Simulation summary

According to DFT (PBEsol), Ga4CuPd3La2 [P-4m2] (under uniaxial strain of -2.4% in the [100] direction, other dimensions fixed) has an axial stress under uniaxial loading (tensile positive) of -4.004 GPa.

At the MS-PBEl level, Al3NiPt2Hf3 [P-62m] (+1.6% axial strain in the [0001] direction) (remark: doubtful: the k-mesh, or the interpolation on it, may be too coarse) shows an axial stress under uniaxial loading (tensile positive) of 0.762 GPa.

At the DFT (PBEsol) level, TiLa3Sb5 [P6_3/mcm] (under uniaxial strain of -3% in the [11-20] direction, other dimensions fixed) shows an axial stress under uniaxial loading (tensile positive) of -4.106 GPa.

According to DFT (r2SCAN), SnZnP14 [Pnma] (-3% axial strain in the [010] direction) has an axial stress under uniaxial loading (tensile positive) of -5.920 GPa.

At the DFT (r2SCAN) level, MnCo2Sn [Fm-3m] (+1% uniaxial strain along [110]) shows an axial stress under uniaxial loading (tensile positive) of 2.376 GPa.

At the DFT (PBEsol) level, Ni2NpGe2 [P4/mmm] (+1% axial strain in the [001] direction) (remark: doubtful) shows an axial stress under uniaxial loading (tensile positive) of 1.030 GPa.

At the DFT (PBEsol) level, WMoO6 [P4mm] (under uniaxial strain of -2.4% in the [110] direction, other dimensions fixed) shows an axial stress under uniaxial loading (tensile positive) of -13.04 GPa.

According to r2SCAN+D3(BJ), ZnSiO3 [Ibam] (under uniaxial strain of +2% in the [001] direction, other dimensions fixed) has an axial stress under uniaxial loading (tensile positive) of 6.388 GPa.

According to SevenNet-l3i5+D3(BJ) (machine-learned potential), HfAc2N2S2 [I4/mmm] (+3% axial strain in the [001] direction) has an axial stress under uniaxial loading (tensile positive) of 6.154 GPa.

According to PET-OMat-S (machine-learned potential), Zn6NiIrBa2 [R-3m] (-2% axial strain in the [1-100] direction) has an axial stress under uniaxial loading (tensile positive) of -0.611 GPa.